Calculated properties

formula  space group  case  method  remark  result
the gas-phase dissociative ionization e⁻ + Ti(OtBu)3 → Ti(OtBu)2 + OtBu⁺ (rearranged) + 2 e⁻  -  -  PBE0-D3(BJ)//ωB97X-D3(BJ)  not checked against measurements  thermochemical threshold at 0 K 10.52 eV
reaction SiHN(CH3)2* → SiN(CH3)2* + H* on Si-terminated ZrSi2(021) (axes c < a < b)  -  -  optB88-vdW//rev-vdW-DF2  not checked against measurements  energy of reaction with all species adsorbed separately -0.59 eV
non-crystalline InGaZnO4 formed by cooling at 270 kelvin per picosecond  -  In atom (with a share of the trapped electrons; neighbours O at 2.11, 2.14 and 2.37 Å; nearest metal In at 3.08 Å; 1.81 Å from the defect) at an O vacancy (charge 0; the missing O was bonded to 2 In and 1 Ga; nearest metals In at 1.7 Å, In at 1.8 Å, Ga at 2.4 Å, Ga at 3.5 Å and In at 3.7 Å)  LAK on r2SCAN geometries  such values missed their lab check, which had only other elements; a learned potential made the glass; includes a lasting rearrangement of the glass  ¹¹⁵In quadrupole coupling C_Q (eQV_zz/h) 385 MHz; η_Q 0.59
the gas-phase protolysis MoF5 + HCl → MoClF4 + HF  -  -  PW6B95-D3(BJ)//ωB97X-D3(BJ)  the same calculation in ωB97M-V missed its lab check on activation energies  activation enthalpy at 298 K relative to the separated reactants on the doublet surface 2.9 kJ mol⁻¹
surface decomposition of SiF3CH3* to SiF2CH3* + F* on the Si termination of CoSi2(111)  -  -  rev-vdW-DF2  not checked against measurements  energy of reaction with all species adsorbed separately -0.15 eV
clean Cu(111) surface  -  reaction [C2H5S]* + Ru(tmm)(CO)3 → [C2H5S]Ru(tmm)(CO)2* + CO (Ru(tmm)(CO)3 = tricarbonyl(trimethylenemethane)ruthenium) at a full inhibitor layer of ethanethiol (bound by EtSH → C2H5S* + ½ H2; 6.1 per nm²), 1.48 nm² cell  optB88-vdW//r2SCAN+rVV10  not checked against measurements; from a constrained structure, not a true saddle; other bonds change too; the true top may be higher  E_TS relative to the separated reactants 1.94 eV; transition-state energy relative to the adsorbed state 2.35 eV
amorphous SiO2 bearing 4.1 OH groups per square nanometer  -  Hf atom (in Cl2Hf; bonded to 2 Cl, and to 2 O of the surface) of the adsorbed product of the step O-H* + O-HfCl3* → (O)2HfCl2* + HCl (earlier: HfCl4 binds at O-H and loses Cl as HCl), coverage 0.69 per nm²  PBEsol ΔSCF on r2SCAN+rVV10 geometries  its lab check passed, but had no case like this; one small patch, and a learned potential made the glass; the surface is metastable, as it has a lower form; its calibration, in a metal, may not carry over; the product may have lower forms; less sure for a transition metal in a compound  BE(Hf 4f7/2) relative to E_vac of the surface prior to adsorption (single-line experimental calibration) 22.93 eV
cobalt monosilicide (CoSi)  P2_13, No. 198  C_Si  r2SCAN  -  ΔV_rel, 216-site supercell -2.8 Å^3; shortest defect–Co distance 2.01 Å; Δr(C), displacement of the defect atom from the site centre 0.21 Å; net atomic charge of the C defect atom from Bader analysis -0.76 e
boron–cobalt neutral-atom pair in isolation  -  lowest electronic state found, spin-unrestricted  scalar-relativistic Hartree-Fock  unlike r2SCAN's  net unpaired electron count at an internuclear distance of 1.1 Å 2; net unpaired electron count at an internuclear distance of 1.2 Å 2
(2×1)-reconstructed Si0.5Ge0.5(100) with each dimer atom capped by a single H  -  C atom (in C3H9Si; bonded to 3 H and Si; one of 3 alike) of the adsorbed product of the step Si-H* + SiMe3(NMe2) → Si-SiMe3* + HNMe2, coverage 0.82 per nm²  PBEsol ΔSCF on r2SCAN+rVV10 geometries  its lab check passed, but had no case like this; one random arrangement of the alloy; the product may have lower forms  BE(C 1s) relative to E_vac of the surface prior to adsorption (single-line experimental calibration) 288.76 eV
amorphous hydrogenated silicon carbonitride (a-SiCN:H) containing 21 at.% hydrogen (Si46N32C26H28 model)  -  one triplet O2 molecule, at one cell's bottleneck, in a ring of 8 Si, 4 C and 4 N atoms, centred 1.68 Å from the nearest atom of the undisturbed glass, closest contact O to H 1.87 Å  PBE0-D3(BJ) on r2SCAN+rVV10 geometries  not checked against measurements; the glass is a bond-switching model; the search can miss sites where the gas takes an electron or reacts; for the intact gas, which may also react with the glass  permeation energy barrier ΔE_perm (top of the easiest pathway through the glass, with the free gas as zero) 1.29 eV; bottleneck energy of the easiest diffusion path through the glass, relative to the most stable site 1.53 eV
monoclinic (P21/c) ZrO2 with Sr on 3.12% of the cation sites and compensating vacancies on 1.56% of the O sites  -  clamped to the polar phase's (111) plane at +1% biaxial strain, in its own lowest orientation, one quasi-random Zr31SrO63 cell  LDA  not checked against measurements  ε_r^S (static, mean) 20.8; out-of-plane static dielectric constant (constant strain, long axis ~55° and twofold axis ~55° from the film normal, normal inside the obtuse angle) 22.0; mean optical dielectric constant 5.43; minimum principal static dielectric constant (clamped, constant strain) 18.9; intermediate principal value of the clamped static dielectric tensor 21.0; largest eigenvalue of the static dielectric tensor at fixed strain 22.6
B-tantalum pentoxide  -  Ga_Ta  HSE06  a charge may not be stable  ZPL energy for electron capture by the -1 charge state 3.49 eV; Franck–Condon relaxation energy on electron trapping by the -1 charge state 1.82 eV; average vibrational quantum for electron capture by a centre of charge -1 50 meV; S (Huang–Rhys, lower bound) for e⁻ capture at q = -1 36.5; classical electron capture barrier for charge state -1 0.38 eV; emission peak energy for radiative electron capture in charge state -1 1.66 eV
sapphire (alumina)  -  C_O, charge 0, spin 1, about C2 symmetry, nucleus: O with 4 Al at 1.85 to 1.98 Å, 2.8 Å from the atom with the most spin, mean of 2 alike  r2SCAN on HSE06 geometries  in a test radical the isotropic part was over 25% off the all-electron value  isotropic hyperfine interaction with the oxygen-17 nucleus -7.80 MHz; anisotropic ¹⁷O hyperfine coupling constant b (A∥ = a + 2b) -3.22 MHz
H-terminated Si(111) with one H per top-layer Si atom  -  etch step (*Si)SiHF2 + HF(g) → *SiH + SiHF3(g) (HF breaking the last Si-Si back bond), 1.15 nm² cell  r2SCAN+rVV10  this method missed its lab check on barriers  intrinsic barrier from the adsorbed state 1.33 eV; transition state energy with respect to the separated reactants 1.05 eV; reverse activation energy from the adsorbed products 2.65 eV
Ta(110) with a terrace Cl density of 3.3 per nm²  -  etch step *TaCl + *Cl → TaCl2(g) (the Ta is an adatom, and takes Cl from the terrace), 1.23 nm² cell  transition-state theory on r2SCAN+rVV10  not checked against measurements; the products lie above the transition state  base-10 logarithm of the rate constant over the barrier, in s⁻¹, at 25 °C 6.6; base-10 logarithm of the rate constant over the barrier, in s⁻¹, at 250 °C 9.4; base-10 logarithm of the rate constant over the barrier, in s⁻¹, at 600 °C 10.8